First-principles data

| Compound | Space group | System | Functional | Remark | Result |
|---|---|---|---|---|---|
| BiAt | C2/m | Te substituting for Bi (5-fold site), 1 of 12 replaced | HSE06+D3(BJ) | - | total spin moment m_s of the cell 1 μ_B; maximum site-projected spin moment 0.457 μ_B |
| delta-Pd2Al3 | P-3m1 | Nb substituting for Pd, 1 of 18 replaced | BLYP | doubtful: it includes the strain energy of another functional's geometry | substitutional energy 2.99 eV |
| Ba4CaF10 | I4/m | (101) surface, 10.2 Å film | DFT (LDA) | - | conduction band minimum below the vacuum level 1.02 eV |
| Zr4ZnO2 | P21/m | - | DFT-r2SCAN | - | density of electronic states g(E) within roughly 0.4 eV on either side of the Fermi level 0.466 states/eV per atom |